Compound	Space group	Method	Density of states within about 0.2 eV of the Fermi level [states/eV per atom]
InBi	P4/nmm	rVV10	0.276
LaIrGa3	I4mm	N12	0.575